With r2SCAN+rVV10, we obtain for a randomly substituted solid solution of ZnTe₁₋ₓSₓ (x = 0.622) [F-43m, #216] a mean nearest neighbour distances (Zn–Te) of 2.59 Å and a mean nearest neighbour distances (Zn–S) of 2.36 Å. With DFT (r2SCAN), we obtain for a randomly substituted solid solution of (YₓCa₁₋ₓ)₂Ru₂O₇ (x = 0.375) [Fd-3m, #227] a mean nearest neighbour distances (Y–O) of 2.18 Å and a mean nearest neighbour distances (Ca–O) of 2.22 Å. With r2SCAN+U, we obtain for a random alloy of LuV0.25Co0.75O3 [Pnma] a mean nearest neighbour distances (V–O) of 1.97 Å and a mean nearest neighbour distances (Co–O) of 1.95 Å. Calculations on a randomly substituted solid solution of LaPdₓNi₁₋ₓGe₂ (x = 0.25) [Cmcm, #63] with DFT (r2SCAN) yield a mean nearest neighbour distances (Pd–Ge) of 2.52 Å and a mean nearest neighbour distances (Ni–Ge) of 2.41 Å.